Calculated properties

Calculations on an O atom (bonded to 1 In, 1 Ga and 2 Zn; 3.31 Å from the defect) at interstitial H (charge +1; as a hydroxyl; nearest metals Ga at 2.5 Å, Zn at 2.5 Å, Zn at 2.9 Å, In at 3.1 Å and In at 3.4 Å) in a-InGaZnO₄ (low density, 5.24 g/cc) with HSE06 on r²SCAN geometries (remark: such values missed their lab check; a learned potential made the glass) yield a nuclear quadrupole coupling constant C_Q of ¹⁷O of 2.92 MHz.